Q: What does DFT-PBE give for wurtzite ZnSe (P6<sub>3</sub>mc)?
A: The calculated bandgap is 1.39 eV.
Experiment gives ZnSe (P63mc) a band gap of 2.8 eV (wurtzite).

Q: What does r2SCANh give for trigonal Mg1 Te2 Zn1 (P3m1)?
A: The calculated bandgap is 2.42 eV.